DFT results

Task: estimate the r2SCAN result for a 2D sheet of Pt₄SSe₇ in Pm, #6 (thickness of 2 layers) (remark: doubtful).
Answer: electron affinity 4.58 eV

Task: estimate the PBE result for the (001) surface plane of TiRuGe (titanium ruthenium germanide) in P4/nmm, #129 (slab thickness = 18.2 Å).
Answer: work function 3.85 eV

Task: estimate the HSEsol result for a 2D sheet of Sn₂Pt₂S₄TeSe₃ (remark: doubtful: it includes the strain energy of another functional's geometry).
Answer: energy of mixing from SnPtS2Se2 and SnPtS2Te2 as such sheets 1.924 meV/atom

Q: What does LDA give for the (100) surface of Sc3Ga2N5 in C2/m (3.5 Å film)?
A: The electron affinity is 4.92 eV.

Task: estimate the PET-MAD-S 1.6 (machine-learned potential) result for Pt₂GeSi(010) surface in Pmc2₁, #26 (slab thickness = 11.9 Å).
Answer: surface energy 1.77 J/m2

Q: What does r2SCAN+D3(BJ) give for MoS₃ (molybdenum trisulfide) in P4/ncc, #130?
A: The volume is 23.5 Å³/atom.

Task: estimate the PBEsol result for Cd6MgHg5S6Te6 in P31m.
Answer: volume 29.4 Å³/atom

Task: estimate the PBE result for neutral Ta on the Mo site in TaMoN₂ (tantalum molybdenum nitride) in P-3m1, #164 (supercell size: 36 atoms).
Answer: mean outward shift of the defect site's first shell of neighbours -0.003 Å and largest shift of a host atom 0.033 Å

Task: estimate the PBEsol result for FeB-type titanium monosilicide in Pnma, #62 (remark: doubtful: it includes the strain energy of another functional's geometry).
Answer: energy of formation -0.85 eV/atom
When it is measured, the formation enthalpy is -39.2 kcal/mol, or -0.85 eV/atom (orthorhombic).

Q: What does PBE give for Ge replacing Al in GaAlPSb in R3m, #160 (1 of 7 replaced) (remark: doubtful: it includes the strain energy of another functional's geometry)?
A: The substitution energy is 0.96 eV.

Task: estimate the PBEsol result for MgCdIn₃AlO₈ in R3m, #160.
Answer: mean electron mass 0.23 m_e

Task: estimate the HSE06@PBE result for a 2D sheet of InSbSTe₂ in R3m, #160 (thickness of 3 layers) (remark: doubtful).
Answer: electron affinity 4.77 eV

Q: What does rVV10 give for a 2D sheet of SnZnSSe in R3m, #160 (thickness of 2 layers) (remark: doubtful)?
A: The electron affinity is 4.11 eV.

Task: estimate the LDA result for a neutral vacancy on the O sublattice in α-cristobalite silica (silicon-rich, 24 atoms/cell).
Answer: defect formation energy 0.85 eV

Task: estimate the LDA result for the (001) surface plane of MgZnO₂ (magnesium zinc oxide) in I4₁/amd, #141 (slab thickness = 8.5 Å).
Answer: ionization energy 4.87 eV

Q: What does LDA give for monoclinic zirconia(010) surface (slab thickness = 5.2 Å)?
A: The electron affinity is 1.86 eV.
Experiment gives ZrO2 (phase not stated) an electron affinity of 2.07 eV.